First-principles data

formula, symmetry, theory, remark, top zone-centre optical mode [cm-1]
tetragonal NbTa2TiC4, P4/mmm, PBEsol, without LO-TO splitting, 690